## In5GaTe4Se2, sheet
AM05 results
E_f: -0.4 eV per atom

## monoclinic Al4In4S3Se5 (Pm)
DFT (LDA) results
E_f: -0.7 eV per atom

## rock salt tin telluride
LDA+SOC results
remark: doubtful: it includes the strain energy of another functional's geometry
E_f: -0.3 eV per atom
measured: formation enthalpy = -61.1 kJ/mol (cubic)

## monoclinic NbTaScYO8 (C2)
SevenNet-0 (machine-learned potential) results
E_f: -3.1 eV per atom

## monoclinic Cd8Rb2As3P3 (P2/m)
SevenNet-l3i5 (machine-learned potential) results
E_f: -0.2 eV per atom

## tetragonal TaZrC2 (P4/mmm)
DFT-PBEsol results
E_f: -0.8 eV per atom

## orthorhombic Ga2ZrHf3 (Fmm2)
DFT-r2SCAN results
E_f: -0.5 eV per atom

## orthorhombic CdMg4O5 (Immm)
MACE-MPA-0 (machine-learned potential) results
E_f: -2.4 eV per atom

## tetragonal KRbCl2 (P4/mmm)
PBE+D3 results
remark: doubtful: it includes the strain energy of another functional's geometry
E_f: -2.1 eV per atom

## monoclinic Mo2WS6 (Cm)
PBE+D3(BJ) results
E_f: -1.0 eV per atom

## CuPt-ordered InGaP2 (R3m)
MACE-MPA-0 (machine-learned potential) results
E_f: -0.2 eV per atom

## rhombohedral Al2SbP (R3m)
MACE-MPA-0 (machine-learned potential) results
E_f: -0.3 eV per atom

## monoclinic GaInN2 (Cm)
r2SCAN+D3(BJ) results
remark: doubtful: it includes the strain energy of another functional's geometry
E_f: -0.4 eV per atom

## tetragonal PbCdBaO4 (I4mm)
SevenNet-l3i5 (machine-learned potential) results
E_f: -1.3 eV per atom

## Be3ZnSTeSe2 (Cm)
MACE-MPA-0+D3(BJ) (machine-learned potential) results
E_f: -0.6 eV per atom

## B1 lead selenide
LAK results
remark: doubtful: it includes the strain energy of another functional's geometry
E_f: -0.7 eV per atom
measured: formation enthalpy = -103.2 kJ/mol (clausthalite, 298 K)

## monoclinic TiBr3Cl (P2)
PBE+D3(BJ) results
E_f: -1.5 eV per atom

## Rb2Au2I5Cl (Cm)
PET-OMat-S+D3(BJ) (machine-learned potential) results
E_f: -1.0 eV per atom

## corundum-type In2O3 (R-3c)
SevenNet-0+D3(BJ) (machine-learned potential) results
E_f: -1.7 eV per atom
measured: formation enthalpy = -925.92 kJ/mol (α, 298 K)

## trigonal Ti2HfSr3O9 (P-3m1)
DFT-r2SCAN results
remark: doubtful: it includes the strain energy of another functional's geometry
E_f: -3.6 eV per atom

## Ga4AlP5 (R3m)
AM05 results
remark: doubtful: it includes the strain energy of another functional's geometry
E_f: -0.4 eV per atom

## In2Ga2As2SbP (Pm)
optB88-vdW results
E_f: -0.2 eV per atom

## trigonal ZnMgO2 (P3m1)
DFT-PBEsol results
E_f: -2.1 eV per atom

## trigonal TlAlPt4P3I3 (P3m1)
DFT-PBEsol results
E_f: -0.3 eV per atom

## orthorhombic Pb2SrBaO6 (Imm2)
DFT-PBE results
E_f: -1.7 eV per atom

## monoclinic AlB3N2P2 (Cm)
PBE+D3(BJ) results
E_f: -0.3 eV per atom

## cubic GaBi3Br3 (Pm-3m)
DFT-PBE results
E_f: -0.2 eV per atom

## rhombohedral Ga2In3P2As3 (R3m)
DFT-PBE results
E_f: -0.3 eV per atom

## Al2In4P2As3Sb (P1)
DFT-PBE results
E_f: -0.3 eV per atom

## Zn4TeSeS2 (P-42m)
PBEsol+D3(BJ) results
E_f: -0.5 eV per atom

## monoclinic VNbTa2O10 (Pm)
DFT-PBEsol results
E_f: -2.6 eV per atom

## WC-type niobium nitride
PBE+SOC results
remark: doubtful: it includes the strain energy of another functional's geometry
E_f: -1.3 eV per atom
measured: NbN (phase not stated): formation enthalpy = -246.7 kJ/mol (298 K)